Calculated properties

borophosphosilicate glass with three B and two P to 14 Si (modelled as Si28B6P4O75), reaction P-O + NH3 → P-NH2 + H-O of one molecule with one P-O bond, at one 1.56 Å bond picked as typical, with the attacked P bonded to 4 O, and the leaving O to 1 P and 1 Si at an angle of 151° to the bond
functional: r²SCAN+rVV10
remark: not checked against measurements; the glass is a bond-switching model
insertion energy of the intact molecule from the gas phase to a site beside the bond in the empty glass: -0.36 eV

a-Ta₂O₅, reaction Ta-O + H2O → Ta-OH + H-O of one molecule with one Ta-O bond, for one representative 2.07 Å Ta–O bond, attacked Ta coordinated by 6 O, leaving O by 3 Ta, at 106° and 106° to the breaking bond
functional: PBE0-D3(BJ) on r²SCAN+rVV10 geometries
remark: not checked against measurements; a learned potential made the glass; other bonds change too; the search is unsure in glasses with a metal
insertion energy of the intact molecule from the gas phase to a site beside the bond in the empty glass: 0.24 eV

hydrogenated amorphous silicon-carbon alloy (a-SiC:H) with 42 at.% H (model composition Si₄₀C₄₄H₆₀), reaction Si-H + H2O → Si-OH + H2 of one molecule with one Si-H bond, one typical 1.48 Å bond, first coordination shell of the target Si: 1 × H at 1.48 Å and 3 × C at 1.85, 1.87, 1.89 Å, leaving H 1-fold coordinated by Si
functional: r²SCAN+rVV10
remark: not checked against measurements; the glass is a bond-switching model
insertion energy of the intact molecule from the gas phase to a site beside the bond in the empty glass: -0.35 eV

a-ZrSiO₄, reaction Zr-O + H2O → Zr-OH + H-O of one molecule with one Zr-O bond, one bond chosen for a low-lying TS, d(Zr–O) = 2.09 Å, ∠Zr–O–Zr = 98° and 149° from this bond, 5 O on the attacked Zr, 3 Zr on the leaving O
functional: rev-vdW-DF2 on r²SCAN+rVV10 geometries
remark: not checked against measurements; a learned potential made the glass; other bonds change too; the search is unsure in glasses with a metal
insertion energy of the intact molecule from the gas phase to a site beside the bond in the empty glass: -1.15 eV